DFT results

compound, symmetry, case, theory, remark, result, experimental value
wurtzite CdS, P63mc, -, GW (G₀W₀@r2SCAN), -, calculated largest gap near EF 2.005 eV; calculated E_LUMO − E_HOMO 2.005 eV, band gap = 2.4 eV (greenockite)
(11-20) Ni₂CuAl₂ surface, "R3m, rhombohedral", 5.3 Å thick film, LDA, -, vacuum work function 4.46 eV, -
ScPdCu, Cmcm, "(100) surface, 8.5 Å film", HSE06, doubtful: it includes the strain energy of another functional's geometry, γ_surf 1.43 J/m², -
(100) ordered Hf₀.₅Zr₀.₅SnS₄ surface, "I-4m2, tetragonal", 8.3 Å thick film, HSE06, -, γ_surf 0.26 J/m², -
NiCo2O4, I41/amd, -, PBEsol, -, lattice parameter along the a axis 5.635 Å; cell parameter along the c axis 7.971 Å, -
Pt2Si, I4/mmm, "Cd substituting for Si, 1 in 8", r2SCAN, doubtful: the cell's symmetry or starting geometry may have kept it from a lower structure, lattice parameter along the a axis 4.065 Å; cell parameter along the c axis 5.742 Å; per-atom volume change ΔV/V0 2.356 %, -
Mn₄FeNi₅, "C2/m, monoclinic", -, PBEsol, without LO-TO splitting, maximum zone-center phonon frequency (no LO-TO splitting) 280 cm-1, -
B1 NbC, -, "substitutional P impurity at the C site (PC), 1 of 16 replaced", PBEsol, -, N(E) within ~0.4 eV of EF 0.346 states/eV per atom, -
Pt2In3, P-3m1, "As substituting for Pt, 1 in 12", r2SCAN, -, N(E) within ~0.4 eV of EF 0.250 states/eV per atom, -
AgAuGa₂Se₄, "I-4, tetragonal", "substitutional Cd impurity at the Ga site (CdGa) (site 1 of 2), 1 of 10 replaced", HSE06, -, calculated largest gap near EF 0.711 eV; calculated E_LUMO − E_HOMO 0.000 eV, -
Hf₄Fe, "I4/m, tetragonal", -, r2SCAN+rVV10, -, net magnetization 0.07 μB per atom, -
(010) ordered Cd₀.₈Zn₀.₂Se₀.₂Te₀.₈ surface, "Cm, monoclinic", 6.7 Å thick film, HSE06, -, calculated band gap Eg 2.31 eV, -